1. calcite-type indium borate: an optimally tuned hybrid with spin-orbit coupling calculated band gap Eg 5.90 eV [observed: band gap = 5.3 eV (calcite type, powder)]
2. ErScNi (#189): r2SCAN V/N 20.5 Å³/atom
3. LiBC8 (#12): r2SCAN incompressibility 133 GPa
4. IrPt3Si2 (#115): r2SCAN V/N 15.1 Å³/atom
5. ScClF2 (#63): HSE06+D3 V/N 18.6 Å³/atom
6. PdSn3V16O48 (#3): r2SCAN V/N 14.5 Å³/atom
7. Cr8V3O18 (#1): HSE06 net spin moment 0.00 μB/atom
8. KSc21Zr4As20Te10 (C2/m): r2SCAN incompressibility 28 GPa
9. AlTaN2 (P63/mmc): a fit to the RPA's screening (on r2SCAN's bands) inverse screening length 1.51 Å⁻¹
10. InNHF (#19): HSE06+D3 V/N 11.0 Å³/atom
11. TlDyS2 (#166), H in an interstitial position (H_i): the study of a defect (r2SCAN+rVV10, against HSE06's band edges) energy of formation of the defect with the Fermi energy at the gap centre, in the growth limit that favours it 1.80 eV, ΔE_form(H_i, q = +1) at the VBM 1.16 eV
12. Ni12Cu2Al13Ge2 (#164): r2SCAN formation energy from the elements -0.55 eV/atom
13. CdIn2GeN4 (I-42m): HSE06 calculated minimum direct energy gap 1.15 eV
14. LaIrIn (#62): r2SCAN D_calc 10.66 g/cc, signed distance to the hull of all other phases (positive above) -21 meV per atom, atomization energy per atom 5.26 eV/atom, electronic DOS g(EF) 0.59 per eV per atom
15. Mg2InAl3Te4Se4 (#3): r2SCAN+rVV10 V/N 29.4 Å³/atom
16. Sr3YbO4 (#221): r2SCAN incompressibility 100 GPa
17. Sc5Si2Sb2 (#64): r2SCAN calculated band gap Eg 0.00 eV
18. Ti6Co8Be15 (#225): r2SCAN formation energy from the elements -0.28 eV/atom
19. BeV2F12 (#4): r2SCAN+U+rVV10 D_calc 3.44 g/cc, signed distance to the hull of all other phases (positive above) 48 meV per atom
20. scandium aluminate(20-21) slab (#194): r2SCAN surface energy γ 1.56 J m⁻²
21. BaCuSi2O6 (I4/mmm): r2SCAN+U formation energy from the elements -2.78 eV/atom
22. Sr4Ce4O11(O2) (Pm): r2SCAN V/N 15.6 Å³/atom
23. Cu2GaS3(31-1) slab (#9): r2SCAN CO adsorption energy using the regularized-restored SCAN (r²SCAN) functional -0.58 eV
24. hexagonal zirconium monoxide: r2SCAN elastic shear modulus 127 GPa, E 316 GPa